Within r²SCAN+rVV10, monoclinic Au$_8$Bi$_2$S (P2$_1$/m) (without spin polarization) is found to have a heat of formation of -0.02 eV atom⁻¹.
Within r2SCAN, Sr2InAlO5 (P21/c) is found to have a heat of formation of -2.82 eV atom⁻¹.
monoclinic IrP$_2$O$_5$ (C2) was studied in r²SCAN+rVV10, where its heat of formation equals -1.79 eV atom⁻¹.
Within r2SCAN, rhombohedral ScCo$_2$Pt (R$\bar{3}$m) is found to have a heat of formation of -0.49 eV atom⁻¹.
Within r²SCAN+rVV10, Nb5N4 (P31m) is found to have a heat of formation of -1.27 eV atom⁻¹.
Within r²SCANh, NiFe2O4 (P4122) is found to have a heat of formation of -1.77 eV atom⁻¹. When NiFe2O4 (cubic, Fd-3m) is measured, the formation enthalpy is -1077 kJ/mol.
tetragonal MgAl$_2$Te$_4$ (I$\bar{4}$) was studied in r²SCAN+rVV10, where its heat of formation equals -0.69 eV atom⁻¹.
Within r2SCAN, orthorhombic Fe$_8$GaGe$_2$ (Immm) is found to have a heat of formation of 0.01 eV atom⁻¹.
Within r²SCAN+rVV10, tetragonal HgSnAs$_2$ (I$\bar{4}$2d) is found to have a heat of formation of -0.04 eV atom⁻¹.
rhombohedral Cs$_7$(CN)I$_6$ (R3) was studied in r2SCAN, where its heat of formation equals -1.49 eV atom⁻¹.
hexagonal TiVB$_4$ (P6/mmm) was studied in r2SCAN, where its heat of formation equals -0.94 eV atom⁻¹.
monoclinic Ag$_2$AlBO$_4$ (P2$_1$/c) was studied in r2SCAN, where its heat of formation equals -1.90 eV atom⁻¹.
monoclinic GeSbSe$_4$ (Cm) was studied in r²SCAN+rVV10, where its heat of formation equals -0.25 eV atom⁻¹.
Within r2SCAN, tetragonal V$_2$RuAg (P4/mmm) is found to have a heat of formation of -0.15 eV atom⁻¹.
monoclinic Sr$_3$Ti$_2$TcO$_9$ (C2/c) was studied in r²SCAN+U, where its heat of formation equals -3.15 eV atom⁻¹.
Within r2SCAN, Zn3Mo2N4 (P3m1) is found to have a heat of formation of -0.33 eV atom⁻¹.
hexagonal Zr$_2$Ta$_2$Mn$_3$ (P6/mmm) was studied in r2SCAN, where its heat of formation equals -0.09 eV atom⁻¹.
Within r2SCAN, tetragonal Ti$_4$O$_3$N$_2$ (P4/mmm) is found to have a heat of formation of -2.34 eV atom⁻¹.
tetragonal SrLaMo (I4/mmm) was studied in r2SCAN, where its heat of formation equals 0.35 eV atom⁻¹.
Nb5B3 (Cmmm) was studied in r2SCAN, where its heat of formation equals -0.62 eV atom⁻¹.
tetragonal Sc$_2$Sn$_2$O$_5$ (P4bm) was studied in r²SCAN+rVV10, where its heat of formation equals -2.74 eV atom⁻¹.
Within r²SCAN+U+rVV10, orthorhombic Cu$_3$PdO$_4$ (Cmmm) is found to have a heat of formation of -0.78 eV atom⁻¹.
Within r²SCAN+U, monoclinic VOF (vanadium(III) oxyfluoride) (P2/m) is found to have a heat of formation of -2.78 eV atom⁻¹.
Within r²SCAN+rVV10, MoNSeO7 (P21) is found to have a heat of formation of -1.02 eV atom⁻¹.